SiO2 on the basal planes of 4H-SiC, Si atom (bonded to 3 C at 1.90 to 1.96 Å and 1 Si at 2.49 Å; 1.9 Å from the defect's centre; 6.4 Å into the 4H-SiC from the interface at the C face (000-1) of 4H-SiC) at a C vacancy (charge -2; 6.4 Å into the 4H-SiC from the interface at the Si face (0001) of 4H-SiC) in a stack by PBEsol ΔSCF on HSE06 geometries (remark: atoms' shifts narrowly missed their lab check; one small model of the interface; the frozen core made Si's shifts 12% too large in test molecules) -> Si 2p core-level shift relative to the same atom in the defect-free structure -1.60 eV, initial-state contribution to the Si 2p core-level shift relative to the same atom without the defect -1.24 eV, core-hole screening contribution to the Si 2p shift with respect to the same atom in the absence of the defect -0.36 eV
amorphous SiO2 on an amorphous InGaZnO4 substrate, Si atom (bonded to 4 O at 1.61 to 1.67 Å; 4.1 Å from the defect's centre; 1.2 Å into the amorphous SiO2 from the interface) at an O vacancy with added N (charge +5; 0.9 Å into the amorphous InGaZnO4 from the interface) in a stack by PBEsol ΔSCF on HSE06 geometries (remark: atoms' shifts narrowly missed their lab check; one small model of the interface; includes a wider rearrangement of the stack; an unsure alignment; atoms move off their sites; the frozen core made Si's shifts 12% too large in test molecules) -> Si 2p core-level shift relative to the same atom in the defect-free structure 1.28 eV, initial-state contribution to the Si 2p core-level shift relative to the same atom without the defect 1.17 eV, core-hole screening contribution to the Si 2p shift with respect to the same atom in the absence of the defect 0.11 eV
SiO2 on Si(001), Si atom (bonded to 1 O at 1.69 Å and 3 Si at 2.35 to 2.36 Å; 1.8 Å from the defect's centre; 0.7 Å into the Si from the interface) at a regular Si-Si bond with added H (charge -1; 0.3 Å into the amorphous SiO2 from the interface) in a stack by HSE06 ΔSCF (remark: atoms' shifts narrowly missed their lab check; one small model of the interface; the passivant doesn't stay bonded at the defect; the frozen core made Si's shifts 12% too large in test molecules) -> Si 2p CLS vs. the average BE inside defect-free Si 0.59 eV
nitridated SiO2 on Si0.75Ge0.25(110) strained to Si, Si atom (bonded to 1 O at 1.60 Å, 1 N at 1.78 Å and 2 Si at 2.32 to 2.41 Å; 1.8 Å from the defect's centre; 0.7 Å into the Si0.75Ge0.25 from the interface) at an N dangling bond (backed by two Si) (charge +1; 0.2 Å into the Si0.75Ge0.25 from the interface) in a stack by HSE06 ΔSCF (remark: atoms' shifts narrowly missed their lab check; one small model of the interface; the defect has rebonded away from its first site; the frozen core made Si's shifts 12% too large in test molecules) -> Si 2p core-level shift (CLS) from the mean binding energy inside the Si0.75Ge0.25 in the absence of the defect 1.92 eV